Calculated properties

We ran DD-PBE0 on HSE06 geometries on Si-site Mg paired with Si-site Ti in 4H-SiC in P63mc (4H polytype, charge 0, spin 1, on the quasi-cubic site of Si and the quasi-cubic site of Si, about C1 symmetry, nucleus: Si with 4 C at 1.84 to 1.88 Å, 3.78 Å from the atom with the most spin) (remark: the ground state is unsure) and found that its Voronoi spin population of the atom is 0.001 electrons.